Crystal & Space group & Case & Theory & Remark & Result \\
\hline
RuAl & Pm-3m & interstitial F, most stable site, F next to 2 Al and 2 Ru & DFT-r2SCAN & - & shortest F-Al distance 1.91 Å; shortest F-Ru distance 2.13 Å; distance of F from the nearest ideal Ru site 1.59 Å \\
HfBr₄ on amorphous SiO₂ with 4.1 OH/nm² & - & coverage 0.69 per nm², intact & RPBE-D3//r²SCAN+rVV10 & the same calculation in r2SCAN+rVV10 missed its lab check; distant slab atoms move, so it may depend on the cell's size; one small patch, and a learned potential made the glass; the surface is metastable, as it has a lower form & adsorption energy (negative if bound) -0.88 eV \\
conversion of surface-bound cyclo[C(C(C)(CH₃))CCC(CH)CHCH] to cyclo[C(C(C)(CH₃))CCC(C)CHCH] by O adatoms, with OH* as co-product, on Ru(0001) & - & - & RPBE//rev-vdW-DF2 & not checked against measurements & reaction energy (each species adsorbed separately) 0.62 eV \\
gaseous Co(O)H & - & name: hydridooxocobalt & ωB97M-V//ωB97X-D3(BJ) & not checked against measurements & vertical ionization energy 10.98 eV; vertical electron affinity 2.39 eV; adiabatic electron affinity 2.41 eV; anion vertical detachment energy 2.46 eV \\